| Compound | Symmetry | Method | Result |
|---|---|---|---|
| Co2RhSe4 | P-1 | r2SCAN | Co 3d PDOS at EF (states/eV/Co atom) 0.61; Rh 4d PDOS at EF (states/eV/Rh atom) 0.21; Se 4p PDOS at EF (states/eV/Se atom) 0.22 |
| Au₂PtY₃ | P4/mmm, tetragonal | r2SCAN | second-order elastic constant C11 150 GPa; second-order elastic constant C12 79.0 GPa; second-order elastic constant C13 80.1 GPa; second-order elastic constant C33 142 GPa; second-order elastic constant C44 33.9 GPa; second-order elastic constant C66 34.6 GPa |